First-principles data

rev-vdW-DF2 on r2SCAN+rVV10 geometries gives one Ar atom in a-Hf2Si2O5N2 (remark: not checked against measurements; a learned potential made the glass; in some cells what the saddle joins is unconfirmed, or the top is approximate, as no saddle converged) a median of ETS − E_gas for permeation over 5 cells (TS: highest point of the easiest path through the glass, gas: free-gas reference state) of 3.37 eV.

PBEsol on HSE06 geometries gives In on P's site in zinc-blende InP in F-43m (charge +1, spin 3/2, about Td symmetry, nucleus: P with 4 In at 2.54 to 2.56 Å, 4.24 Å from the atom with the most spin, mean of 12 alike) (remark: the isotropic part lacks core polarization; in a test radical the isotropic part was over 25% off the all-electron value) an isotropic hfcc a(³¹P) of 20.5 MHz and an anisotropic part of the ³¹P hyperfine tensor, (A∥ − a_iso)/2 of 7.29 MHz.

r2SCAN+rVV10 predicts that the reaction SiH2(g) + Cl* → SiH2Cl* (insertion in a surface bond) at a surface Sn atom next to Ge on Cl/Ge(001)-(2×1) (slab model with a 2.56 nm² lateral cell) has a d(Si-Sn) of the new bond, product of 2.60 angstrom and a d(Si-Cl) of the new bond, product of 2.04 angstrom.

binary-encounter-Bethe (BEB) theory on G0W0 levels//ωB97X-D3(BJ) predicts that gaseous MoO(NMe2)2 (name: bis(dimethylamido)oxomolybdenum) (remark: not checked against measurements) has a peak value of the total electron ionisation cross-section Q_ion of 24.8 Å² and an electron energy at the ionization cross section maximum of 74 eV.